First-principles data

Q: What does GGA-PBEsol give for Al9HfTa2 (Fmmm) (remark: without LO-TO splitting)?
A: The highest zone-center phonon is 371 cm⁻¹.

Q: What does r²SCAN give for Al2ZnW (I4/mmm)?
A: The lattice constant a is 3.763 Å, the lattice constant c is 8.238 Å, the density is 8.629 g/cm³ and the mean distance to the nearest neighbour is 2.661 Å.

Task: estimate the r²SCAN result for Al3NiCu2 (P4/mmm).
Answer: phonon-limited resistivity at 300 K 7.0 μΩ cm

Task: estimate the HSE06+D3 result for alpha-O.
Answer: largest spin moment on one atom 0.831 μB

Q: What does MACE-MPA-0 (machine-learned potential) give for Sr2Li2PAs (P-6m2) (remark: without LO-TO splitting)?
A: The highest zone-center phonon is 357 cm⁻¹.

Task: estimate the HSE result for Ir3CoLa4Ge4 (I-42m).
Answer: density of states within about 0.4 eV of the Fermi level 0.318 states/eV per atom, spin polarisation near the Fermi level 3.50 %, largest spin moment on one atom 1.759 μB and energy of mixing from LaCoGe and LaIrGe in the P4/nmm structure 24.73 meV/atom

Q: What does r²SCAN give for PbZn3S3Te (P3m1)?
A: The hole mass (harmonic mean over directions) is 0.357 m_e.

Q: What does HISS give for HgCd2MgTe4 (P-42m) (at 1 GPa)?
A: The volume is 33.6 Å³ per atom.

Q: What does GGA-PBEsol give for CeCoGe3 (I4mm)?
A: The lowest optical phonon at the zone centre (negative if imaginary) is 110.3 cm⁻¹.

Q: What does PET-MAD-S 1.6 (machine-learned potential) give for Na2Cs2PoTe (Imma)?
A: The shear modulus (Hill average) is 7.40 GPa, the Young's modulus (Hill average) is 18.98 GPa, the highest zone-centre vibration of the computed cell is 179.2 cm⁻¹, the energy of mixing from CsNaPo and CsNaTe in the P4/nmm structure is 0.274 meV/atom, the Poisson's ratio (Hill average) is 0.283 and the longitudinal speed of sound in a polycrystal is 2.370 km/s.

Q: What does GGA-PBEsol give for Y2CuGa (P4/mmm)?
A: The bulk modulus is 74 GPa.

Task: estimate the PET-OMat-S (machine-learned potential) result for Hg5MgSe4Te2 (P3m1) (remark: without LO-TO splitting).
Answer: highest zone-center phonon 232 cm⁻¹